Formula, Symmetry, System, Theory, Remark, Result
hydroxylated m-HfO₂(-111) with 2.3 terminal and 2.3 bridging OH groups per nm², -, "band of the Hf-O stretch of OH bonded to Hf (one mode per cell) at the reacting site after the step O-H* + RuCp2 → O-Ru(C5H5)* + CpH, A_cell = 1.3 nm²", DFT-PBEsol, the product may have lower forms, avg. bond length (stretching bonds) 2.039 Å
a-InZnO (In:Zn = 2:1), -, "In atom (bonded to 5 O at 2.12 to 2.18 Å), defect-free, melt-quenched sample 7", r2SCAN with semicore states, "such values missed their lab check, which had only other elements; a learned potential made the glass", indium-115 quadrupolar coupling C_Q 326 MHz
alpha-quartz silicon(IV) oxide, -, Y on the Si site (YSi), DFT-r2SCAN, -, N_unpaired (q = +2) 1
NiAl (nickel monoaluminide), Pm-3m, "random substitution of aluminum by tin, defect-to-lattice-site ratio 11.8:100, corresponding to 24% of the aluminum positions", DFT-PBEsol, -, typical nearest-neighbour Sn–Sn separation 3.04 Å; typical interatomic distance from tin to the closest aluminum atom 2.90 Å; typical interatomic distance from tin to the closest nickel atom 2.56 Å; typical nearest-neighbour Al–Al separation 2.84 Å; typical interatomic distance from aluminum to the closest nickel atom 2.45 Å; typical nearest-neighbour Ni–Ni separation 2.78 Å
o-Hf₀.₅Zr₀.₅O₂(100) on a-SiO₂, -, O atom (bonded to 2 Hf at 2.06 to 2.15 Å and 1 Zr at 2.11 Å; 2.8 Å from the defect's centre; 2.0 Å into the orthorhombic Hf0.5Zr0.5O2 from the interface) at an O vacancy with added 2 F (charge +1; spin moment 1 μB; at the interface) in a stack, HSE06 ΔSCF, atoms' shifts narrowly missed their lab check; one small model of the interface; the alloy is an ordered stand-in; the mean of any spin-split line, O 1s binding energy shift with respect to the same atom without the defect 0.22 eV
CH₄ adsorbed on Ge(111)-(1×1)-Cl with monolayer Cl termination of the top Ge atoms, -, "undissociated, 0.80 molecules/nm²", r2SCAN+rVV10, -, "energy cost of deforming the surface to its adsorbed geometry 0.00 eV; energy cost of distorting the adsorbate from its free geometry to its adsorbed geometry 0.00 eV; adsorbate-slab interaction energy, excluding deformation energies -0.10 eV; ΔEc,nl on adsorption (nonlocal dispersion term) -0.07 eV; zero-point energy change upon adsorption (ΔZPE) 0.02 eV; maximum adsorbate vibrational wavenumber (harmonic approximation) 3147 cm⁻¹"
bare β-Ga₂O₃(010), -, "ordered monolayer of the sulfonic acid C12H26O3S (R-SO3H → RSO3* + H*, R = dodecyl, H* on a surface anion), grafting density 4.37 molecules/nm², 3 per simulation cell", rev-vdW-DF2, this kind of calculation missed its lab check; such changes were mostly too negative, "work function shift relative to the uncoated surface, from the vacuum potential step in the absence of band bending -1.25 eV"
rhombohedral lanthanum aluminium oxide, -, "Mn on the Al site (MnAl), ground-state configuration in each charge state", DFT-r2SCAN, not checked against measurements, acceptor ionization energy (0/1-) 3.10 eV
zinc-blende aluminum monophosphide, F-43m, Mn on the Al site (MnAl), DD-RSH-CAM, less sure for a partly filled d or f shell; this method missed its lab check, (1+/0) defect level above the top of the valence band 0.23 eV; donor ionization energy (1+/0) 2.26 eV; acceptor ionization energy (0/1-) 0.68 eV; (0/1-) defect level below the bottom of the conduction band 1.81 eV
the reaction Ru(C6H6)(chd)* → Ru(C6H6)* + chd* on Ru(0001) precovered with 7.5 CO per nm², -, "1.59 nm² cell, chd: 1,3-cyclohexadiene", optB88-vdW//rev-vdW-DF2, "the same calculation in rev-vdW-DF2 missed its lab check on clean surfaces' barriers; the barrier may be too high, as the path starts above the reactants' lowest state; the path may rise further; any barrier to entering the layer is left out; only an estimate, as no saddle converged", transition-state energy referenced to the vapor-phase reactant 0.40 eV
Al(dmap)I2 adsorbed on Al/Cu-terminated θ-CuAl2(101), -, dmap: 1-dimethylamino-2-propoxide, detailed balance with unit sticking on optB88-vdW//rev-vdW-DF2, "the same calculation in rev-vdW-DF2 missed its lab check on binding energies; some starts fell apart, so it may be short-lived", log10 of the desorption rate constant in s⁻¹ at 200 °C 2.0; log10 of the desorption rate constant in s⁻¹ at 300 °C 4.8; log10 of the desorption rate constant in s⁻¹ at 400 °C 6.7
hexagonal close-packed titanium, -, "Nb-vacancy complex (NbTi–VTi), at the lowest point of the migration energy curve", RPBE, a rival form or path lies close; the same calculation in PBEsol missed its lab check, trace of the relaxation volume tensor -5.8 Å3
gaseous NiF(iPr-amd), -, "name: (N,N'-diisopropylacetamidinato)fluoronickel", G0W0@ωB97X-D3(BJ)//ωB97X-D3(BJ), not checked against measurements, "BE of occupied level 43 (levels counted from the highest, degeneracies grouped) 22.5 eV; BE of occupied level 44 (levels counted from the highest, degeneracies grouped) 23.7 eV; BE of occupied level 45 (levels counted from the highest, degeneracies grouped) 23.9 eV; BE of occupied level 46 (levels counted from the highest, degeneracies grouped) 25.2 eV; BE of occupied level 47 (levels counted from the highest, degeneracies grouped) 27.1 eV; BE of occupied level 48 (levels counted from the highest, degeneracies grouped) 29.4 eV"
zinc-blende gallium monoarsenide, F-43m, "S on the As site next to an interstitial H atom (S_As–Hᵢ), spin magnetic moments of 0 and 1 μB in charge states +2 and +1, respectively, metastable in charge state +1", DFT-HSE06, one charge is never the lowest (negative U); the pair isn't bound at some charges, (2+/1+) defect level above the top of the valence band 0.93 eV; (2+/1+) defect level below the bottom of the conduction band 0.42 eV
"Mn-doped Si (Fd-3m, 3.9×10²⁰ cm⁻³, 0.781 at.% substitutional Mn)", -, "neutral dopants in a periodic supercell, undoped r2SCAN lattice parameters, without SOC", LAK on r2SCAN geometries, not checked against measurements; the valence band edge is ill-defined, calculated mean energy of the lowest majority-channel Mn d in-gap level relative to the valence band top 0.42 eV; calculated bottom of the lowest majority-spin Mn d level in the gap (above the valence band edge) 0.28 eV; calculated maximum energy of the lowest majority-spin Mn d band in the gap relative to the valence band maximum 0.76 eV; occupancy of the lowest-lying majority-spin Mn d gap state 53 %; share on Mn of the lowest majority-spin Mn d level in the gap 32 %
zinc-blende gallium monophosphide, F-43m, Pt on the Ga site (PtGa), G₀W₀@r2SCAN + r2SCAN relaxation energies, "spin-orbit coupling matters here, and is left out; less sure for a partly filled d or f shell; a charge may not be stable; not converged with the cell's size; not checked against measurements", (2-/3-) defect level above the top of the valence band 2.33 eV
a-InGaO (In:Ga = 3:1), -, "O atom (bonded to 2 In and 1 Ga; to 3 In and 1 Ga without the defect; 3.21 Å from the defect) at interstitial H (charge -1; as H on metal; nearest metals In at 1.8 Å, In at 1.9 Å, In at 3.0 Å, In at 3.1 Å and In at 3.1 Å)", DFT-r2SCAN, such values missed their lab check; a learned potential made the glass; usually not the lowest form at this charge, ¹⁷O NMR quadrupolar coupling parameter C_Q 3.04 MHz; electric field gradient asymmetry parameter 0.43
individual W adatom on Ta(110) at +3% (tensile) in-plane biaxial strain, -, -, r2SCAN+rVV10, this method missed its lab check on metal adatoms; the program warned about an electronic state, "E_ads (vs. isolated atom, negative = bound) -6.599 eV"
Zn₂SnO₄ (P₄₁₂₂) doped with Ti on 3.12% of the Zn sites (7.7×10²⁰ cm⁻³), -, "periodically repeated neutral dopants, site with 6 O neighbors, r2SCAN lattice constants of the pristine host, no SOC", LAK on r2SCAN geometries, not checked against measurements, "M_rms·V_cell for dopant scattering of electrons (q = 0.63 Å⁻¹, states 1.11 eV from Ec) 11 eV Å³"
"In-Ga-Zn oxide (amorphous, 3:1:1 metal atomic ratio)", -, O atom (of those within 4 Å) whose 1s level changes most at an O vacancy holding one H (charge -1; with two electrons trapped on metals), LAK on r2SCAN geometries, such values missed their lab check; a learned potential made the glass; most sites may ionize in a larger cell; some sites aren't minima in HSE06; some sites include a lasting rearrangement of the glass; most sites are probably less stable than at charge +1, "mean absolute nuclear quadrupole coupling constant C_Q of oxygen-17 across 30 sites 3.39 MHz; unsigned ¹⁷O QCC (C_Q), min. over 30 sites 1.19 MHz; largest absolute ¹⁷O quadrupole coupling constant C_Q among 30 sites 5.24 MHz; standard deviation (1σ) of the magnitude of the ¹⁷O quadrupolar coupling constant C_Q over 30 sites 1.18 MHz; mean magnitude of the ¹⁷O quadrupolar coupling constant C_Q over the 3 sites coordinated by 2 In and 1 Ga 3.72 MHz; mean magnitude of the ¹⁷O quadrupolar coupling constant C_Q over the 3 sites coordinated by 2 In and 1 Zn 4.93 MHz"
"In-Ga-Zn oxide (amorphous, 2:1:3 metal atomic ratio)", -, "H atom (of a hydroxyl; nearest O at 0.970 and 2.22 Å; its O has Zn at 2.05 Å (which has 4 O), In at 2.20 Å (6 O), In at 2.50 Å (6 O)) at interstitial H (charge +1; as a hydroxyl; nearest metals Zn at 2.4 Å, In at 2.5 Å, Zn at 2.7 Å, In at 2.7 Å and Ga at 3.0 Å)", HSE06 on r2SCAN geometries, "such values missed their lab check, which had only other elements; a learned potential made the glass; includes a lasting rearrangement of the glass", quadrupolar coupling C_Q(²H) 0.290 MHz; electric field gradient asymmetry parameter 0.02
rock-salt lead monoselenide, -, interstitial Au atom (Auᵢ), r2SCAN+rVV10 with HSE06 band edges, a lower state may be missing; this method missed its lab check, most positive stable charge state 1 e; lowest stable defect charge state 0.00 e
clean GaN(10-10) surface, -, "F atom (in F3S; bonded to S; F-S 1.56 Å; one of 2 alike) of reacted SF6 (split into F3S (on N), F (on N) and 2 × F (on Ga)), adsorbate coverage of 1.01 per nm²", PBEsol ΔSCF on r2SCAN+rVV10 geometries, "its lab check passed, but had no case like this; other products may be lower; less sure, as electrons probably drifted into a level that the hole pulls down", "F 1s binding energy (referenced to the vacuum level of the adsorbate-free surface, calibrated to one measured line) 692.09 eV"
cleavage of CHC* into CH* and a carbon adatom on the Si/Ti-terminated (131) facet of C54-phase TiSi₂ (axis convention a < b < c), -, -, harmonic transition-state theory on optB88-vdW//rev-vdW-DF2, the same calculation in rev-vdW-DF2 missed its lab check on barriers, log₁₀ of the forward rate constant kf (s⁻¹) at 200 °C -0.9; log₁₀ of the forward rate constant kf (s⁻¹) at 300 °C 1.5; log₁₀ of the forward rate constant kf (s⁻¹) at 400 °C 3.2